DFT results

DFT-LDA run on monoclinic tin carbide (SnC) [No. 12] finished: density of states within about 0.4 eV of the Fermi level = 0.273 states/eV per atom
HISS run on LaRh2GaGe [I4mm], In substituting for Ga, 1 in 5 finished: density of states within about 0.4 eV of the Fermi level = 0.354 states/eV per atom
hybrid DFT (HSE06) run on trigonal HfPdGe (hafnium palladium germanide) [No. 157] finished: density of states within about 0.4 eV of the Fermi level = 0.236 states/eV per atom
DFT (r2SCAN) run on monoclinic ZrMo3Hf2Ta2C4N4 [No. 12] finished: density of states within about 0.4 eV of the Fermi level = 0.337 states/eV per atom